Simulation summary

Pt2Se3S, sheet | SevenNet-l3i5 (machine-learned potential) (remark: doubtful: the cell and its end members may not have kept one structure) | energy of mixing from PtS2 and PtSe2 as such sheets 2.099 meV/atom